Computed values

Compound & Space group & Theory & Result \\
\hline
Cs$_3$NbPo$_4$ & I$\bar{4}$3m & r2SCAN + SOC & valence spin splitting 10 meV; conduction spin splitting 6 meV \\
SrCa$_2$CdF$_8$ & Pmmm & r2SCAN + SOC & valence spin splitting 0.00 meV; valence spin splitting coefficient α 0.00 eV Å; conduction spin splitting 0.00 meV; conduction spin splitting coefficient α 0.00 eV Å \\
K$_3$LiP$_2$O$_7$ & C222$_1$ & r2SCAN + SOC & valence spin splitting 3 meV; conduction spin splitting 0.00 meV \\
ZnScInS3 & Cmcm & r2SCAN + SOC & valence spin splitting 0.00 meV; valence spin splitting coefficient α 0.00 eV Å; conduction spin splitting 0.00 meV; conduction spin splitting coefficient α 0.00 eV Å \\
Y$_2$W$_2$O$_7$(TeO$_3$)$_2$ & P$\bar{1}$ & r2SCAN + SOC & valence spin splitting 0.00 meV; valence spin splitting coefficient α 0.00 eV Å; conduction spin splitting 0.00 meV; conduction spin splitting coefficient α 0.00 eV Å \\
AgScSnS3 & Cmcm & r2SCAN + SOC & valence spin splitting 0.00 meV; valence spin splitting coefficient α 0.00 eV Å; conduction spin splitting 0.00 meV; conduction spin splitting coefficient α 0.00 eV Å \\
ScV$_3$O$_9$ & C2/c & r2SCAN + SOC & valence spin splitting 0.00 meV; valence spin splitting coefficient α 0.00 eV Å; conduction spin splitting 0.00 meV; conduction spin splitting coefficient α 0.00 eV Å \\
BaSnS$_3$ & Cmcm & r2SCAN + SOC & valence spin splitting 0.00 meV; valence spin splitting coefficient α 0.00 eV Å; conduction spin splitting 0.00 meV; conduction spin splitting coefficient α 0.00 eV Å \\
AlSb$_2$Se$_2$Cl$_4$ & P$\bar{1}$ & r2SCAN + SOC & valence spin splitting 0.00 meV; valence spin splitting coefficient α 0.00 eV Å; conduction spin splitting 0.00 meV; conduction spin splitting coefficient α 0.00 eV Å \\
Li$_5$PSe$_4$F$_2$ & Amm2 & r2SCAN + SOC & valence spin splitting 7 meV; valence spin splitting coefficient α 0.14 eV Å; conduction spin splitting 0.00 meV; conduction spin splitting coefficient α 0.13 eV Å \\
Y2CuInTe4 & Cmcm & r2SCAN + SOC & valence spin splitting 0.00 meV; valence spin splitting coefficient α 0.00 eV Å; conduction spin splitting 0.00 meV; conduction spin splitting coefficient α 0.00 eV Å \\
Y2(CN2)NI & Cmmm & r2SCAN + SOC & valence spin splitting 0.00 meV; valence spin splitting coefficient α 0.00 eV Å; conduction spin splitting 0.00 meV; conduction spin splitting coefficient α 0.00 eV Å \\
BaCaF4 & I41/amd & r2SCAN + SOC & valence spin splitting 0.00 meV; valence spin splitting coefficient α 0.00 eV Å; conduction spin splitting 0.00 meV; conduction spin splitting coefficient α 0.00 eV Å \\
Hg$_3$GeTe$_2$F$_6$ & C2/m & r2SCAN + SOC & valence spin splitting 0.00 meV; valence spin splitting coefficient α 0.00 eV Å; conduction spin splitting 0.00 meV; conduction spin splitting coefficient α 0.00 eV Å \\
Y$_2$ScSbO$_7$ & Imma & r2SCAN + SOC & valence spin splitting 0.00 meV; valence spin splitting coefficient α 0.00 eV Å; conduction spin splitting 0.00 meV; conduction spin splitting coefficient α 0.00 eV Å \\
Zn$_2$ScO$_2$(PO$_4$) & C2/c & r2SCAN + SOC & valence spin splitting 0.00 meV; valence spin splitting coefficient α 0.00 eV Å; conduction spin splitting 0.00 meV; conduction spin splitting coefficient α 0.00 eV Å \\
C13H8N2O5 & P-1 & r2SCAN + SOC & valence spin splitting 0.00 meV; valence spin splitting coefficient α 0.00 eV Å; conduction spin splitting 0.00 meV; conduction spin splitting coefficient α 0.00 eV Å \\
FrAg(NO3)2 & C2/m & r2SCAN + SOC & valence spin splitting 0.00 meV; valence spin splitting coefficient α 0.00 eV Å; conduction spin splitting 0.00 meV; conduction spin splitting coefficient α 0.00 eV Å \\
C8H4B2S6 & P21/c & r2SCAN + SOC & valence spin splitting 0.00 meV; valence spin splitting coefficient α 0.00 eV Å; conduction spin splitting 0.00 meV; conduction spin splitting coefficient α 0.00 eV Å \\
C$_6$H$_6$LaNO$_8$S & P$\bar{1}$ & r2SCAN + SOC & valence spin splitting 0.00 meV; valence spin splitting coefficient α 0.00 eV Å; conduction spin splitting 0.00 meV; conduction spin splitting coefficient α 0.00 eV Å \\
AgInCl4 & P-42c & r2SCAN + SOC & valence spin splitting 0.00 meV; conduction spin splitting 0.00 meV \\
BiCuMgS$_3$ & P2$_1$/m & r2SCAN + SOC & valence spin splitting 0.00 meV; valence spin splitting coefficient α 0.00 eV Å; conduction spin splitting 0.00 meV; conduction spin splitting coefficient α 0.00 eV Å \\
RbAuF$_6$ & R$\bar{3}$m & r2SCAN + SOC & valence spin splitting 0.00 meV; valence spin splitting coefficient α 0.00 eV Å; conduction spin splitting 0.00 meV; conduction spin splitting coefficient α 0.00 eV Å \\
Sr$_6$N$_3$Br$_2$F & P$\bar{3}$m1 & r2SCAN + SOC & valence spin splitting 0.00 meV; valence spin splitting coefficient α 0.00 eV Å; conduction spin splitting 0.00 meV; conduction spin splitting coefficient α 0.00 eV Å \\